{"compound": "cyclo[C(CH(CH3)2)CHCC(CH3)(O)CHCH]* → cyclo[C(CH(CH2)(CH3))CHCC(CH3)(O)CHCH]* + H* on Ru(10-15)", "method": "r2SCAN+rVV10//rev-vdW-DF2", "remark": "not checked against measurements", "reaction energy (each species adsorbed separately) [eV]": -0.42}
{"compound": "HfO2(-111) (monoclinic, hydroxylated, 2.3 terminal OH nm⁻² + 2.3 bridging OH nm⁻²)", "system": "surface O atom (bonded to 2 H and Hf; donating an H bond to O; 0.4 Å above the adsorbate-free surface's top heavy atom) beside reacted tBuCOOH (split into C5H9O2 (on Hf) and H (on O)), coverage 0.76 per nm²", "method": "PBEsol ΔSCF on r2SCAN+rVV10 geometries", "remark": "its lab check passed, but had no case like this; other products may be lower", "core-level O 1s binding energy (from the vacuum level of the adsorbate-free surface, calibrated to one measured line) [eV]": 538.37, "core-level O 1s binding-energy shift (relative to the substrate's own line) [eV]": 3.03}
{"compound": "α-cristobalite SiO2(101) with 4.9 Q³ silanols per nm²", "system": "ordered monolayer of the silanetriol C4H12O3Si (O-H* + R-Si(OH)3 → O-Si(OH)2R* + H2O, R = butyl), 4.9 molecules per nm², 2 per cell", "method": "BEEF-vdW on rev-vdW-DF2 geometries", "remark": "this kind of calculation missed its lab check; such changes were mostly too negative; the silanes aren't cross-linked", "change in work function on coating (the step in the vacuum level, with no band bending) [eV]": -0.17}
{"compound": "low-density a-InGaZnO4 (ρ = 5.53 g/cm³)", "system": "13 O atoms (those within 4 Å of the defect) at an O vacancy (charge +2; the missing O was bonded to 1 Ga and 3 Zn; nearest metals Ga at 2.3 Å, Zn at 2.6 Å, Zn at 3.1 Å, Zn at 3.5 Å and Ga at 3.6 Å)", "method": "r2SCAN", "remark": "not checked against measurements; a learned potential made the glass; without the cell's charged background, about 0.2 eV higher per unit of positive charge", "mean initial-state O 1s binding-energy shift (relative to the same atoms without the defect) [eV]": 0.03}
{"compound": "F_i defect in amorphous In-Ga oxide, cation ratio In:Ga = 1:1", "system": "at a site where it rests at charge -1 as a fluoride ion, with F bonded to In at 2.16 Å, In at 2.28 Å, Fermi level at the conduction band minimum, against ½F2", "method": "HSE06", "remark": "a learned potential made the glass; not checked against measurements; one site in one model", "formation energy (charge -1) [eV]": -3.24}
{"compound": "bare (110)-oriented molybdenum surface", "system": "ordered monolayer of the phosphonic acid C6H6F9O3P (R-PO(OH)2 → RPO3H* + ½ H2, R = 1H,1H,2H,2H-perfluorohexyl)", "method": "rev-vdW-DF2", "remark": "this kind of calculation missed its lab check", "packing density with the lowest energy per molecule (out of 2.38, 2.86 and 3.58) [molecules/nm²]": 2.38}
{"compound": "amorphous phase of In-Ga-Zn-O with 2:2:1 cation stoichiometry", "system": "O atom (neighbours Ga at 1.80 Å (which has 4 O), Zn at 2.06 Å (5 O), In at 2.09 Å (6 O)), defect-free, quenched sample 4", "method": "r2SCAN", "remark": "not checked against measurements; a learned potential made the glass", "initial-state O 1s binding-energy shift (relative to its element's mean in the defect-free film) [eV]": -0.80}
{"compound": "tetragonal Mo5Si3", "space_group": "No. 140", "system": "C_Si center, the 8h Si site", "method": "r2SCAN + defect scattering theory", "remark": "not checked against measurements", "residual resistivity in the dilute limit (averaged over directions) [μΩ cm per at.%]": 34.3, "residual resistivity in the dilute limit (along a) [μΩ cm per at.%]": 32.3, "residual resistivity in the dilute limit (along c) [μΩ cm per at.%]": 38.2}
{"compound": "the reaction Mo((CH3)3CN)2(N(CH3)2)2* → Mo((CH3)3CN)2(N(CH3)2)* + N(CH3)2* on Si-terminated hexagonal MoSi2(10-11)", "method": "optB88-vdW//rev-vdW-DF2", "remark": "this method puts whole depositions too far uphill", "reaction energy (each species adsorbed separately) [eV]": -1.60}
{"compound": "the gas-phase dissociation Sc(MeCp)3⁻ → Sc(MeCp)2 + MeCp⁻", "method": "ωB97M-V//ωB97X-D3(BJ)", "remark": "not checked against measurements", "dissociation energy at 0 K [eV]": 1.96}
{"compound": "Mg-Ta co-doped h-BN-like AlN (16.7% Mg, 8.33% Ta of cation sites), constrained to be planar", "system": "clamped to the wurtzite phase's (0001) plane at +2% biaxial strain, one quasi-random Al36Mg8Ta4N48 cell", "method": "HSE06 on r2SCAN+rVV10 geometries", "remark": "this method missed its lab check", "calculated band gap (counting any defect levels) [eV]": 1.58}
{"compound": "gaseous HfF4(py)⁻", "system": "doublet, anion of: tetrafluoro(pyridine)hafnium", "method": "ωB97X-D3(BJ)", "zero-point energy [eV]": 2.609}
{"compound": "AlH2(acetylacetonato) adsorbate on Al/Ir-terminated IrAl(110)", "system": "acac: acetylacetonate", "method": "RPBE//rev-vdW-DF2", "remark": "the same calculation in rev-vdW-DF2 missed its lab check; a bond is so stretched that an adsorbate may be little more than its pieces", "adsorption energy (negative if bound) [eV]": -2.80, "formation energy (against Al(s), CH4(g), H2O(g) and H2(g)) [eV]": 2.38}
{"compound": "gaseous ScMe⁻", "system": "doublet, anion of: methylscandium", "method": "ωB97X-D3(BJ)", "Sc-C distance [Å]": 2.289}
{"compound": "wurtzite Ga0.75Sc0.25N with In on 16.7% of the cation sites", "system": "stress-free, one quasi-random Ga28Sc12In8N48 cell", "method": "r2SCAN+rVV10", "remark": "this method missed its lab check", "optical permittivity perpendicular to c": 5.89, "optical permittivity along c": 6.08}
{"compound": "mono-F-terminated Si(100)-(2×1) (one F bonded to each dimer atom)", "system": "etch step (*Ge)SiF3 + *Ge-F → *Ge + *Ge + SiF4(g) (SiF4 leaving, with a neighbour's F; once the site has reacted with 2 F2; Ge in place of three of the site's Si neighbours), 1.18 nm² cell", "method": "transition-state theory on rev-vdW-DF2//r2SCAN+rVV10", "remark": "r2SCAN+rVV10 missed its lab check on barriers", "log10 of the rate constant of crossing the barrier in s⁻¹ (25 °C)": 4.5, "log10 of the rate constant of crossing the barrier in s⁻¹ (250 °C)": 8.2, "log10 of the rate constant of crossing the barrier in s⁻¹ (600 °C)": 10.1}
{"compound": "amorphous Si36N22C28H54 (SiCN:H, [H] = 39 at.%)", "system": "reaction Si-N + HF → Si-F + H-N of one molecule with one Si-N bond, at one 1.77 Å bond picked as typical, with the attacked Si bonded to 1 N and 3 C, and the leaving N to 3 Si at angles of 113° and 119° to the bond", "method": "r2SCAN on r2SCAN+rVV10 geometries", "remark": "the same calculation in r2SCAN+rVV10 missed its lab check on reaction energies; the glass is a bond-switching model", "reaction energy (from the free gas and the empty glass, negative if favourable) [eV]": 0.03}
{"compound": "isolated neutral Pd–Pd diatomic system", "system": "lowest electronic state found, classical scattering by the repulsive part of the potential, by centre-of-mass energy", "method": "scalar-relativistic r2SCAN", "remark": "not checked against measurements", "momentum-transfer cross section (at 100 eV) [Å²]": 4.90, "momentum-transfer cross section (at 300 eV) [Å²]": 3.17, "momentum-transfer cross section (at 1000 eV) [Å²]": 1.83, "momentum-transfer cross section (at 3000 eV) [Å²]": 1.02}
{"compound": "one Au atom on free-standing monolayer h-BN with a Stone-Wales defect", "system": "where it lands from above, in a periodic sheet of 72 atoms", "method": "HSE06+rVV10 on r2SCAN+rVV10 geometries", "remark": "the atom heals the defect", "highest filled level relative to the vacuum (on the atom's side) [eV]": -4.97, "lowest empty level relative to the vacuum (on the atom's side) [eV]": -3.33}
{"compound": "CH3NCCH2 adsorbed on Ru/Si-terminated CsCl-type RuSi(110)", "method": "optB88-vdW//rev-vdW-DF2", "remark": "the same calculation in rev-vdW-DF2 missed its lab check on binding energies", "harmonic free energy of adsorption at 10 Pa (200 °C) [eV]": -0.29, "harmonic free energy of adsorption at 10 Pa (300 °C) [eV]": 0.01, "harmonic free energy of adsorption at 10 Pa (400 °C) [eV]": 0.31}
{"compound": "cubic Cu", "space_group": "No. 225", "system": "atomic fluorine adsorbed on the (111) surface, unreconstructed, with the B step (close-packed, with a triangular microfacet), on the vicinal (332) surface with terraces 11.7 Å wide, one F per 7.6 Å of step, with F in the terrace's middle, in an fcc hollow, bonded to 3 Cu of the terrace", "method": "PBEsol", "remark": "converged only to about 0.04 eV", "change in the work function from the clean surface's [eV]": 0.17}
{"compound": "O_i defect in amorphous Ga-Zn oxide, cation ratio Ga:Zn = 5:1", "system": "charge 0, as a peroxide ion, with O bonded to Ga at 1.90 Å, and O bonded to Ga at 1.92 Å, Ga at 2.01 Å", "method": "r2SCAN", "remark": "a learned potential made the glass", "O-O bond length [Å]": 1.481, "highest harmonic wavenumber of the defect's atoms, with the host held [cm-1]": 887, "mean Bader charge of that O [e]": -0.71}
{"compound": "Pd adatom on a free-standing 1H-MoTe2 monolayer with a V_Te2 column vacancy (top and bottom Te of the same column missing)", "method": "RPBE on r2SCAN+rVV10 geometries", "remark": "the same calculation in r2SCAN+rVV10 missed its lab check", "binding energy (at its deepest site, against the free atom, positive if bound) [eV]": 3.08, "energy relative to the free atom (at the transition state for passing through) [eV]": -1.77, "energy relative to an adatom on the pristine sheet (at its deepest site) [eV]": -1.32, "energy relative to an adatom on the pristine sheet (at the transition state for passing through) [eV]": -0.01}
{"compound": "zinc-blende GeSi", "space_group": "F-43m", "system": "Sr on Si's site", "method": "r2SCAN", "distance from the Sr atom to its nearest neighbour, Ge (charge -2) [Å]": 2.79, "displacement of the Sr atom from the lattice site (charge -2) [Å]": 1.17}